Simulation summary

DFT-r2SCAN gives YNi2Si2 (P4/nmm) an ε_2 at 3 eV excluding the intraband (Drude) term of 10 and an ε_2 at 5 eV excluding the intraband (Drude) term of 8.2.

DFT-r2SCAN gives AgBa₂Sn (Fm-3m) an ε_2 at 3 eV excluding the intraband (Drude) term of 6.9 and an ε_2 at 5 eV excluding the intraband (Drude) term of 4.6.

DFT-r2SCAN predicts that CoDy₂Ga₈ (P4/mmm) has an ε_2 at 0.5 eV excluding the intraband (Drude) term of 41, an ε_2 at 0.75 eV excluding the intraband (Drude) term of 33, an ε_2 at 1 eV excluding the intraband (Drude) term of 42, an ε_2 at 1.25 eV excluding the intraband (Drude) term of 38, an ε_2 at 1.5 eV excluding the intraband (Drude) term of 34 and an ε_2 at 2 eV excluding the intraband (Drude) term of 32.

DFT-r2SCAN gives β-pyrochlore KO₆Os₂ an ε_2 at 0.5 eV excluding the intraband (Drude) term of 38, an ε_2 at 0.75 eV excluding the intraband (Drude) term of 24, an ε_2 at 1 eV excluding the intraband (Drude) term of 22, an ε_2 at 1.25 eV excluding the intraband (Drude) term of 18, an ε_2 at 1.5 eV excluding the intraband (Drude) term of 15 and an ε_2 at 2 eV excluding the intraband (Drude) term of 3.5.

DFT-r2SCAN gives Ir2HfSi (Cmcm) an ε_2 at 0.5 eV excluding the intraband (Drude) term of 57, an ε_2 at 0.75 eV excluding the intraband (Drude) term of 38, an ε_2 at 1 eV excluding the intraband (Drude) term of 33, an ε_2 at 1.25 eV excluding the intraband (Drude) term of 25, an ε_2 at 1.5 eV excluding the intraband (Drude) term of 19 and an ε_2 at 2 eV excluding the intraband (Drude) term of 16.

DFT-r2SCAN gives ScFe2Al10 (Cmcm) an ε_2 at 0.5 eV excluding the intraband (Drude) term of 36, an ε_2 at 0.75 eV excluding the intraband (Drude) term of 37, an ε_2 at 1 eV excluding the intraband (Drude) term of 38, an ε_2 at 1.25 eV excluding the intraband (Drude) term of 36, an ε_2 at 1.5 eV excluding the intraband (Drude) term of 42 and an ε_2 at 2 eV excluding the intraband (Drude) term of 29.

DFT-r2SCAN predicts that GeRuY₂ (Amm2) has an ε_2 at 0.5 eV excluding the intraband (Drude) term of 42, an ε_2 at 0.75 eV excluding the intraband (Drude) term of 46, an ε_2 at 1 eV excluding the intraband (Drude) term of 41, an ε_2 at 1.25 eV excluding the intraband (Drude) term of 34, an ε_2 at 1.5 eV excluding the intraband (Drude) term of 26 and an ε_2 at 2 eV excluding the intraband (Drude) term of 22.

DFT-r2SCAN predicts that CaGa₂NiPd (I-4m2) has an ε_2 at 0.5 eV excluding the intraband (Drude) term of 87, an ε_2 at 0.75 eV excluding the intraband (Drude) term of 46, an ε_2 at 1 eV excluding the intraband (Drude) term of 36, an ε_2 at 1.25 eV excluding the intraband (Drude) term of 25, an ε_2 at 1.5 eV excluding the intraband (Drude) term of 23 and an ε_2 at 2 eV excluding the intraband (Drude) term of 13.

DFT-r2SCAN predicts that Bi₂CaPd₇ (I4/mmm) has an ε_2 at 3 eV excluding the intraband (Drude) term of 12 and an ε_2 at 5 eV excluding the intraband (Drude) term of 5.9.

DFT-r2SCAN predicts that Ni2BiTe (P-6m2) has an ε_2 at 0.5 eV excluding the intraband (Drude) term of 107, an ε_2 at 0.75 eV excluding the intraband (Drude) term of 90, an ε_2 at 1 eV excluding the intraband (Drude) term of 43, an ε_2 at 1.25 eV excluding the intraband (Drude) term of 26, an ε_2 at 1.5 eV excluding the intraband (Drude) term of 23 and an ε_2 at 2 eV excluding the intraband (Drude) term of 14.

DFT-r2SCAN gives OPb₃Zr₅ (P6₃/mcm) an ε_2 at 0.5 eV excluding the intraband (Drude) term of 40, an ε_2 at 0.75 eV excluding the intraband (Drude) term of 25, an ε_2 at 1 eV excluding the intraband (Drude) term of 20, an ε_2 at 1.25 eV excluding the intraband (Drude) term of 18, an ε_2 at 1.5 eV excluding the intraband (Drude) term of 20 and an ε_2 at 2 eV excluding the intraband (Drude) term of 18.

DFT-r2SCAN predicts that Sc2GeTe (P63/mmc) has an ε_2 at 3 eV excluding the intraband (Drude) term of 12 and an ε_2 at 5 eV excluding the intraband (Drude) term of 8.8.

DFT-r2SCAN predicts that Cd₄Mg₃Zr (P4/mmm) has an ε_2 at 0.5 eV excluding the intraband (Drude) term of 29, an ε_2 at 0.75 eV excluding the intraband (Drude) term of 29, an ε_2 at 1 eV excluding the intraband (Drude) term of 34, an ε_2 at 1.25 eV excluding the intraband (Drude) term of 42, an ε_2 at 1.5 eV excluding the intraband (Drude) term of 35 and an ε_2 at 2 eV excluding the intraband (Drude) term of 23.

DFT-r2SCAN gives PtRh₅Sc₆ (Cmmm) an ε_2 at 3 eV excluding the intraband (Drude) term of 6.0 and an ε_2 at 5 eV excluding the intraband (Drude) term of 13.

DFT-r2SCAN gives Y4Ga2Sn5 (P2/m) an ε_2 at 0.5 eV excluding the intraband (Drude) term of 38, an ε_2 at 0.75 eV excluding the intraband (Drude) term of 30, an ε_2 at 1 eV excluding the intraband (Drude) term of 29, an ε_2 at 1.25 eV excluding the intraband (Drude) term of 35, an ε_2 at 1.5 eV excluding the intraband (Drude) term of 34 and an ε_2 at 2 eV excluding the intraband (Drude) term of 22.

DFT-r2SCAN gives CaCo₂Si (R-3m) an ε_2 at 0.5 eV excluding the intraband (Drude) term of 18, an ε_2 at 0.75 eV excluding the intraband (Drude) term of 13, an ε_2 at 1 eV excluding the intraband (Drude) term of 10, an ε_2 at 1.25 eV excluding the intraband (Drude) term of 14, an ε_2 at 1.5 eV excluding the intraband (Drude) term of 13 and an ε_2 at 2 eV excluding the intraband (Drude) term of 15.

DFT-r2SCAN gives Ge₂NiPdY (I-4m2) an ε_2 at 0.5 eV excluding the intraband (Drude) term of 48, an ε_2 at 0.75 eV excluding the intraband (Drude) term of 35, an ε_2 at 1 eV excluding the intraband (Drude) term of 22, an ε_2 at 1.25 eV excluding the intraband (Drude) term of 15, an ε_2 at 1.5 eV excluding the intraband (Drude) term of 11 and an ε_2 at 2 eV excluding the intraband (Drude) term of 9.4.

DFT-r2SCAN gives Sr2Cu5Zn4 (Fmmm) an ε_2 at 3 eV excluding the intraband (Drude) term of 5.6 and an ε_2 at 5 eV excluding the intraband (Drude) term of 4.4.

DFT-r2SCAN gives Li₃Pb (Fm-3m) an ε_2 at 3 eV excluding the intraband (Drude) term of 25 and an ε_2 at 5 eV excluding the intraband (Drude) term of 4.4.

DFT-r2SCAN gives S₂SbY₄ (Cmcm) an ε_2 at 3 eV excluding the intraband (Drude) term of 6.3 and an ε_2 at 5 eV excluding the intraband (Drude) term of 6.6.

DFT-r2SCAN gives Rh₄Sc₅Zn (P4/mmm) an ε_2 at 3 eV excluding the intraband (Drude) term of 7.3 and an ε_2 at 5 eV excluding the intraband (Drude) term of 12.

r²SCAN+rVV10 gives Au₂Ba₃ (R-3m) an ε_2 at 0.5 eV excluding the intraband (Drude) term of 37, an ε_2 at 0.75 eV excluding the intraband (Drude) term of 22, an ε_2 at 1 eV excluding the intraband (Drude) term of 29, an ε_2 at 1.25 eV excluding the intraband (Drude) term of 28, an ε_2 at 1.5 eV excluding the intraband (Drude) term of 18 and an ε_2 at 2 eV excluding the intraband (Drude) term of 7.2.

DFT-r2SCAN gives IrPdRh₄ (P4/mmm) an ε_2 at 3 eV excluding the intraband (Drude) term of 14 and an ε_2 at 5 eV excluding the intraband (Drude) term of 4.0.

DFT-r2SCAN predicts that ThFe4Al8 (I4/mmm) has an ε_2 at 0.5 eV excluding the intraband (Drude) term of 47, an ε_2 at 0.75 eV excluding the intraband (Drude) term of 41, an ε_2 at 1 eV excluding the intraband (Drude) term of 44, an ε_2 at 1.25 eV excluding the intraband (Drude) term of 42, an ε_2 at 1.5 eV excluding the intraband (Drude) term of 32 and an ε_2 at 2 eV excluding the intraband (Drude) term of 25.

DFT-r2SCAN gives NbIrIn (P-62m) an ε_2 at 0.5 eV excluding the intraband (Drude) term of 27, an ε_2 at 0.75 eV excluding the intraband (Drude) term of 18, an ε_2 at 1 eV excluding the intraband (Drude) term of 19, an ε_2 at 1.25 eV excluding the intraband (Drude) term of 25, an ε_2 at 1.5 eV excluding the intraband (Drude) term of 31 and an ε_2 at 2 eV excluding the intraband (Drude) term of 33.

DFT-r2SCAN gives Rh8SnSb2 (Immm) an ε_2 at 0.5 eV excluding the intraband (Drude) term of 64, an ε_2 at 0.75 eV excluding the intraband (Drude) term of 65, an ε_2 at 1 eV excluding the intraband (Drude) term of 60, an ε_2 at 1.25 eV excluding the intraband (Drude) term of 56, an ε_2 at 1.5 eV excluding the intraband (Drude) term of 48 and an ε_2 at 2 eV excluding the intraband (Drude) term of 31.

DFT-r2SCAN predicts that CaGeRh (P4/nmm) has an ε_2 at 3 eV excluding the intraband (Drude) term of 11 and an ε_2 at 5 eV excluding the intraband (Drude) term of 6.4.

DFT-r2SCAN predicts that N₃Sc₃Zr (I-43m) has an ε_2 at 3 eV excluding the intraband (Drude) term of 5.1 and an ε_2 at 5 eV excluding the intraband (Drude) term of 4.8.

DFT-r2SCAN predicts that GaN₂SZr₄ (P-6m2) has an ε_2 at 0.5 eV excluding the intraband (Drude) term of 69, an ε_2 at 0.75 eV excluding the intraband (Drude) term of 42, an ε_2 at 1 eV excluding the intraband (Drude) term of 35, an ε_2 at 1.25 eV excluding the intraband (Drude) term of 24, an ε_2 at 1.5 eV excluding the intraband (Drude) term of 22 and an ε_2 at 2 eV excluding the intraband (Drude) term of 17.

DFT-r2SCAN predicts that Cr3Si-type PtTi₃ has an ε_2 at 3 eV excluding the intraband (Drude) term of 10 and an ε_2 at 5 eV excluding the intraband (Drude) term of 11.

DFT-r2SCAN gives IrPd₂Zn₈ (Immm) an ε_2 at 3 eV excluding the intraband (Drude) term of 12 and an ε_2 at 5 eV excluding the intraband (Drude) term of 8.3.

DFT-r2SCAN gives SrMgPdGa (R3m) an ε_2 at 3 eV excluding the intraband (Drude) term of 4.8 and an ε_2 at 5 eV excluding the intraband (Drude) term of 4.7.